Computed values

## In2TeSe in #8, (001) plane strained biaxially by -3.6%, remaining dimensions unchanged
revPBE+D3(BJ) results
calculated minimum vertical band gap: 0.763 eV